[r2SCAN+rVV10] otherwise hydrogen-covered silicon (001)-(2×1) surface, reaction H2O(g) → OH* + H* (dissociative adsorption) at the two atoms of one dimer (bare Si and bare Si), 2.36 nm² simulation cell (remark: not checked against measurements): adsorption energy before reaction (negative if bound) = -0.78 eV, reaction energy (from the separated reactants to the product) = -2.81 eV
[ωB97M-V//r2SCAN+rVV10 with a CCSD(T) cluster correction] amorphous SiO2 with 4.1 OH per nm², etch step (*O)3Si(OH) + HF(g) → (*O)2SiF(OH) + *OH (HF breaking the Si-O back bond, with a neighbouring group of the surface as the proton's relay), at a site where one Si atom starts bonded to O at 1.59, O at 1.61, O at 1.64, O at 1.65 Å, 1.45 nm² cell (remark: not checked against measurements; one patch of a glass that a learned potential made; one site of one small amorphous model; the surface is metastable, as it has a lower form): adsorption energy before reaction (negative if bound) = -0.68 eV, reaction energy (from the separated reactants to the product) = -1.25 eV
[ωB97M-V//r2SCAN+rVV10] H-covered Si(001)-2×1, reaction SiHCl(g) + H* → SiH2Cl* (insertion in a surface bond) at a surface Ge atom next to Si, 2.36 nm² cell (remark: not checked against measurements): adsorption energy before reaction (negative if bound) = -0.77 eV, reaction energy (from the separated reactants to the product) = -2.43 eV
[r2SCAN+rVV10] H-covered Ge(001)-2×1, reaction GeH2(g) + H* → GeH3* (insertion in a surface bond) at a surface Ge atom, 2.56 nm² cell (remark: not checked against measurements): adsorption energy before reaction (negative if bound) = -1.07 eV, reaction energy (from the separated reactants to the product) = -2.41 eV